Within HSEsol, a tetragonal Nb₂Ti₂ZrN₅(110) slab (I4mm) (8.7 Å film) is found to have a DOS within ~0.2 eV of EF of 0.284 states/eV per atom.
Within r²SCAN+rVV10, a neutral S vacancy (next to 3 Cr and 1 Ni) in Cr4NiGaS8 (I-4m2) (28-atom cell) (remark: doubtful) is found to have a total spin moment per cell of 23.83 μ_B and a largest atomic spin magnetic moment of 3.149 μ_B.